Computed values

Crystal  Symmetry  Method  Result
orthorhombic AuIrS3Sn  Cmcm  HSE06  calculated band gap 0.0 eV
tetragonal AtCsF  I4/mmm  r2SCAN+rVV10  Vzz(F) 3.66 ×10²¹ V/m²; (Vxx − Vyy)/Vzz at the F site 0.00
hexagonal CeGeZn  P63/mmc  r2SCAN  Ce 5d orbital occupancy per atom 2.3; centroid of the occupied Ce 5d PDOS (EF = 0) -2.25 eV; Ce 4f orbital occupancy per atom 1.2; centroid of the occupied Ce 4f PDOS (EF = 0) -0.33 eV; Zn 3d orbital occupancy per atom 9.9; centroid of the occupied Zn 3d PDOS (EF = 0) -7.58 eV
monoclinic Cu2K2PaTe4  C2/m  r2SCAN+rVV10  average K Bader charge 0.80 e; average Cu Bader charge 0.20 e; average Pa Bader charge 1.87 e; average Te Bader charge -0.97 e
monoclinic Ag3Cu2Zn4  C2/m  r2SCAN  reflectance at 450 nm 51 %; reflectance at 550 nm 71 %; reflectance at 633 nm 86 %; reflectance at 650 nm 87 %
trigonal H3KNa2  P-3m1  r2SCAN  Vzz(K) -2.72 ×10²¹ V/m²; (Vxx − Vyy)/Vzz at the K site 0.00; absolute value of eQV_zz/h at the potassium nucleus 3.97 MHz; highest nuclear quadrupole resonance frequency of potassium 1.98 MHz; Vzz(Na) 0.29 ×10²¹ V/m²; (Vxx − Vyy)/Vzz at the Na site 0.00
tetragonal F8LuNaZn2  I422  r2SCAN  convex hull distance ΔE_hull 48 meV per atom; cohesive energy 4.51 eV/atom; theoretical density 5.54 g/cm3
cubic AsMg23Y6  Fm-3m  r2SCAN  unscreened plasma energy of the conduction electrons 2.57 eV; lowest plasmon frequency 11.44 eV; −Re(ε)/Im(ε) at a wavelength of 633 nm 0.47; fraction of incident sunlight absorbed by an opaque specimen 31 %; visible light transmittance of a 10 nm film 21 %; average interband ε₂ between 800 and 2500 nm 57
monoclinic Ag2AsNi2O6  C2/m  r2SCAN+U  heat of formation -1.0 eV/atom
trigonal CoO6Pt2  P-31m  r2SCAN+U  logarithmic derivative of the magnetic moment with respect to volume 0.02; incompressibility K 150 GPa
monoclinic Ir2Sn4Sr3  C2/m  r2SCAN  real dielectric function ε1(633 nm) 2.1; imaginary part of the dielectric constant at a wavelength of 633 nm 16
CsLiTiSe3  Cmcm  r2SCAN+rVV10  energy separation ΔE to the next valence band 0.04 eV